Simulation summary

## NaAlGe (P4/nmm)
PBE+D3(BJ) results
mean density of states in a window of roughly ±0.2 eV centred on EF: 0.146 states/eV per atom